Simulation summary

* gas-phase ion-pair formation e⁻ + SiMe2(SiH3) → SiMe(SiH3)⁺ + CH3⁻ + e⁻: r2SCAN-D4//ωB97X-D3(BJ) (remark: not checked against measurements) Eth (thermochemical, 0 K) 10.56 eV